Calculations on Li substituting for Ga in Ti6Ga2As (space group P-62m) (25% Li) with PBEsol+DMFT yield a largest lasting moment of a d shell in the paramagnet of 0.246 μB and a largest instantaneous moment of a d shell of 1.681 μB. Calculations on the (101) surface of tetragonal Cu₃ScY₂ (space group P4/mmm, #123) (12.7-Å-thick slab) with DFT (PBEsol) yield a surface energy of 1.6 J/m². Calculations on a neutral vacancy on the Sr sublattice (V_Sr) (16-fold site) in monoclinic Al₇Sr₃Zn₂ (space group C2/m, #12) (supercell size: 36 atoms) with r2SCAN meta-GGA yield a density of states within about 0.4 eV of the Fermi level of 0.353 states/eV per atom. With vdW-DF-cx, we obtain for the (110) surface of tetragonal PtTe₄Y₅ (space group I4/mmm, #139) (8.9-Å-thick slab) (remark: doubtful: it includes the strain energy of another functional's geometry) a surface energy of 0.8 J/m². With HSE06 hybrid DFT, we obtain for Ba3Bi2 (space group P-3m1) a calculated band gap of 0.5 eV. With HISS, we obtain for the (010) surface of LuSeO3F (space group P21/m) (6.9 Å film) an ionization potential of 8.1 eV. With HSE06 hybrid DFT, we obtain for the (112̄0) surface of trigonal IKO₆Pt (space group P312, #149) (7.8-Å-thick slab) a calculated band gap of 2.1 eV. With HSE06 hybrid DFT, we obtain for the (110) surface of La3Cu2Zn (space group P4/mmm) (7.7 Å film) a density of states within about 0.2 eV of the Fermi level of 0.752 states/eV per atom. With HSEsol, we obtain for orthorhombic BaGa₄O₇ (space group Pmn2₁, #31) a calculated widest gap near the Fermi level of 4.631 eV and a calculated gap between filled and empty levels of 4.631 eV. With HSE06 hybrid DFT, we obtain for a neutral vacancy on the Zr sublattice (V_Zr) in rhombohedral N₆Nb₅Zr (space group R32, #155) (48-atom host supercell, chemical potentials taken from the elemental phases) (remark: doubtful: it includes the strain energy of another functional's geometry) a defect formation energy of 3.7 eV. Calculations on Tl substituting for Cd in MgCdHg2Se4 (space group I-42m) (1 in 4) with r2SCAN meta-GGA yield a substitution energy of 1.3 eV. Calculations on the (100) surface of SrCuSeF (space group P4/nmm) (4.0 Å film) with SevenNet-0 (machine-learned potential) yield a surface energy of 0.4 J/m².